First-principles data

Q: What does DFT-r2SCAN give for 211 MAX phase AlZr2C?
A: The colour CIELAB (L*) is 70, the colour CIELAB (a*) is 6, the colour CIELAB (b*) is -5 and the colour CIELAB (C*) is 8.

Q: What does DFT-r2SCAN give for In3PdRh2 in No. 164?
A: The width of hyperbolic range is 0.00 eV and the mean interband ε2 from 800 to 2500 nm is 21.

Q: What does DFT-r2SCAN give for KDP in No. 14?
A: The shear modulus is 13.6 GPa, the Young's modulus is 34.9 GPa, the Poisson ratio is 0.28, the density is 2.35 g/cm³, the hydrostatic bulk modulus is 25.2 GPa and the universal anisotropy index is 1.4.
In the lab, KH2PO4 (I-42d) shows a Poisson's ratio of 0.23 (single crystal) and a density of 2.338 g/cm³ (298 K). In the lab, KH2PO4 (tetragonal, I-42d) shows a bulk modulus of 27 GPa (298 K, Reuss value from single-crystal elastic constants).

Task: estimate the DFT-r2SCAN result for Cu8ZrMg3 in No. 156.
Answer: colour CIELAB (L*) 86, colour CIELAB (a*) 0.00, colour CIELAB (b*) 4 and colour CIELAB (C*) 4

Task: estimate the r2SCAN+rVV10 result for Rb2Pt3S4 in Fmmm.
Answer: elastic constant (C44) 16.2 GPa, elastic constant (C55) 6.2 GPa and elastic constant (C66) 10.5 GPa

Q: What does DFT-r2SCAN give for MoAgAsO6 in No. 163?
A: The electrons per atom (filled shells, Ag 4d) is 9.8, the band centre from the valence band top (filled shells, Ag 4d) is -1.39 eV, the electrons per atom (filled shells, Mo 4d) is 3.3, the band centre from the valence band top (filled shells, Mo 4d) is -5.47 eV, the electrons per atom (filled shells, As 4s) is 0.6 and the band centre from the valence band top (filled shells, As 4s) is -10.44 eV.

Q: What does r2SCAN+rVV10 shifted to the HSE06 gap give for Ra2GaGeN in P21/m?
A: The refractive index at 589 nm (along b) is 3.08, the refractive index at 589 nm (along c) is 3.15 and the refractive index at 589 nm (perpendicular to the bc plane) is 3.65.

Task: estimate the DFT-r2SCAN result for GaZnMg2Ba in No. 107.
Answer: states at the Fermi level per eV per atom of its element (Ba 5d) 0.97, states at the Fermi level per eV per atom of its element (Zn 3d) 0.007, states at the Fermi level per eV per atom of its element (Ga 4s) 0.043 and states at the Fermi level per eV per atom of its element (Ga 4p) 0.77